| formula | case | functional | remark | C_Q(⁷¹Ga) [MHz] |
|---|---|---|---|---|
| InGaZnO4 (amorphous, low density, 5.53 g/cm³) | Ga atom (bonded to 5 O; to 4 O without the defect; 2.77 Å from the defect) at an O vacancy (charge +2; the missing O was bonded to 2 Ga and 3 Zn; nearest metals Zn at 2.1 Å, Ga at 2.2 Å, Zn at 2.4 Å, Zn at 2.4 Å and Ga at 2.8 Å) | HSE06 on r2SCAN geometries | such values missed their lab check; a learned potential made the glass; includes a lasting rearrangement of the glass | -17.5 |